DFT results

1. Al(001) on MgO(001) (rock salt structure): r2SCAN+rVV10 interface spacing 2.71 Å
2. LiTaO$_3$(11$\bar{2}$0)/Y(0001) interface: r2SCAN+rVV10 interface spacing 1.16 Å
3. CaWO$_4$(112)/Cu(001) interface: r2SCAN+rVV10 interface spacing 1.49 Å
4. Ga(010) on ZrO2(100) (polar orthorhombic hafnia structure): r2SCAN+rVV10 interface spacing 1.69 Å
5. Ni(111) on NaF(110) (rock salt structure): r2SCAN+rVV10 interface spacing 2.30 Å
6. baddeleyite-structured ZrO$_2$($\bar{1}$11)/Ag(001) interface: r2SCAN+rVV10 interface spacing 1.93 Å
7. HfSiO$_4$(100)/Ru(0001) interface: r2SCAN+rVV10 interface spacing 1.96 Å
8. Ta(110) on Pd-ended PdCoO2(0001) (delafossite structure): r2SCAN+rVV10 interface spacing 2.16 Å
9. Tl(0001) on ZnO(11−20) (wurtzite structure): r2SCAN+rVV10 interface spacing 2.42 Å
10. Ni(111) on BaO(001) (rock salt structure): r2SCAN+rVV10 interface spacing 2.48 Å
11. Zr-terminated SrZrO$_3$(101)/Li(110) interface: r2SCAN+rVV10 interface spacing 1.63 Å
12. Pt(001) on MgSiN2(100) (β-NaFeO2 structure): r2SCAN+rVV10 interface spacing 2.02 Å
13. CoAl(110) on ZrO2(210) (polar orthorhombic hafnia structure): r2SCAN+rVV10 interface spacing 1.60 Å
14. Ta$_3$N$_5$(011)/Rh(001) interface: r2SCAN+rVV10 interface spacing 0.70 Å
15. Li$_2$O(111)/Sn(100) interface: r2SCAN+rVV10 interface spacing 2.84 Å
16. tetragonal zirconia-structured HfO$_2$(001)/Ga(010) interface: r2SCAN+rVV10 interface spacing 1.67 Å
17. BeAl$_2$O$_4$(101)/Bi(0001) interface: r2SCAN+rVV10 interface spacing 2.01 Å
18. MgO(001)/Re(0001) interface: r2SCAN+rVV10 interface spacing 2.66 Å
19. β-silicon nitride-structured Si$_3$N$_4$(10$\bar{1}$0)/Ir(001) interface: r2SCAN+rVV10 interface spacing 1.95 Å
20. W(110) on BeO(11−20) (wurtzite structure): r2SCAN+rVV10 interface spacing 2.20 Å
21. YOF(0001)/Cu(001) interface: r2SCAN+rVV10 interface spacing 2.36 Å
22. Au(111) on GeO2(0001) (quartz structure): r2SCAN+rVV10 interface spacing 2.98 Å
23. polar orthorhombic hafnia-structured ZrO$_2$(100)/Cr(110) interface: r2SCAN+rVV10 interface spacing 1.53 Å
24. β-silicon nitride-structured Si$_3$N$_4$(10$\bar{1}$0)/Zn(0001) interface: r2SCAN+rVV10 interface spacing 2.22 Å
25. Pd(111) on Zr-ended SrZrO3(010) (orthorhombic perovskite structure): r2SCAN+rVV10 interface spacing 2.12 Å
26. NaTaO$_3$(010)/CuZn(110) interface: r2SCAN+rVV10 interface spacing 2.42 Å
27. polar orthorhombic hafnia-structured HfO$_2$(110)/Nb(110) interface: r2SCAN+rVV10 interface spacing 1.51 Å
28. Cd(0001) on LiYF4(101) (scheelite structure): r2SCAN+rVV10 interface spacing 2.56 Å
29. NbN(110)/Sb(0001) interface: r2SCAN+rVV10 interface spacing 2.50 Å
30. BAs(110)/Ag(001) interface: r2SCAN+rVV10 interface spacing 2.17 Å
31. Ag(111) on La-ended La2SiO5(010) (X1 oxyorthosilicate structure): r2SCAN+rVV10 interface spacing 2.42 Å
32. KBr(001)/Ir(001) interface: r2SCAN+rVV10 interface spacing 2.61 Å